DFT results

At the HSE06 level, C on B's site next to O on N's site in BN [F-43m] (charge -1, spin 1/2, about Cs symmetry, nucleus: B with 1 O at 1.52 Å, 2 N at 1.57 Å and 1 C at 1.58 Å, 1.58 Å from the atom with the most spin) (remark: in a test radical the isotropic part was over 25% off the all-electron value) shows a principal ¹¹B hyperfine value (smallest in size) of -11.4 MHz, a principal ¹¹B hyperfine value (middle in size) of -14.1 MHz, a principal ¹¹B hyperfine value (largest in size) of -17.2 MHz and a core-polarization part of the isotropic ¹¹B hyperfine coupling of 2.38 MHz.

At the HSE06 level, a B–Al defect pair (B$_{Si}$–Al$_{Si}$) in beta-Si$_3$N$_4$ (charge -1, spin 1/2, about Cs symmetry, nucleus: B with 4 N at 1.59 to 1.63 Å, part of the defect, 1.63 Å from the atom with the most spin) (remark: in a test radical the isotropic part was over 25% off the all-electron value) shows a principal ¹¹B hyperfine value (smallest in size) of -14.3 MHz, a principal ¹¹B hyperfine value (middle in size) of -20.2 MHz, a principal ¹¹B hyperfine value (largest in size) of -21.4 MHz and a core-polarization part of the isotropic ¹¹B hyperfine coupling of 2.01 MHz.

According to HSE06, a C–B defect pair (C$_{N}$–B$_{Al}$) in w-AlN (charge 0, spin 1/2, about C1 symmetry, nucleus: B with 1 C at 1.65 Å and 3 N at 1.66 to 1.69 Å, part of the defect, 1.65 Å from the atom with the most spin) (remark: in a test radical the isotropic part was over 25% off the all-electron value) has a principal ¹¹B hyperfine value (smallest in size) of -17.4 MHz, a principal ¹¹B hyperfine value (middle in size) of -20.8 MHz, a principal ¹¹B hyperfine value (largest in size) of -22.1 MHz and a core-polarization part of the isotropic ¹¹B hyperfine coupling of 1.92 MHz.

According to HSE06, a F–B defect pair (F$_{i}$–B$_{Si}$) in 4H-SiC [P6$_3$mc] (4H polytype, charge -1, spin 1/2, on the quasi-cubic site of Si, about C1 symmetry, nucleus: B with 1 F at 1.39 Å and 3 C at 1.71 to 1.72 Å, part of the defect, 3.22 Å from the atom with the most spin) (remark: this charge is never the stable one; in a test radical the isotropic part was over 25% off the all-electron value) has a principal ¹¹B hyperfine value (smallest in size) of 0.54 MHz, a principal ¹¹B hyperfine value (middle in size) of 0.68 MHz, a principal ¹¹B hyperfine value (largest in size) of 8.09 MHz and a core-polarization part of the isotropic ¹¹B hyperfine coupling of -2.18 MHz.

According to HSE06, a Mn–B defect pair (Mn$_{Ga}$–B$_{Ga}$) in alpha-GaN (charge +1, spin 3/2, about C1 symmetry, nucleus: B with 4 N at 1.65 to 1.67 Å, part of the defect, 3.15 Å from the atom with the most spin) (remark: in a test radical the isotropic part was over 25% off the all-electron value) has a principal ¹¹B hyperfine value (smallest in size) of 4.05 MHz, a principal ¹¹B hyperfine value (middle in size) of 4.35 MHz, a principal ¹¹B hyperfine value (largest in size) of 7.23 MHz and a core-polarization part of the isotropic ¹¹B hyperfine coupling of -0.41 MHz.